DFT results

wurtzite BeO (space group P63mc), B on Be's site next to interstitial H
functional: hybrid DFT (HSE06)
remark: shallow levels aren't counted
maximum stable defect charge q: 2 e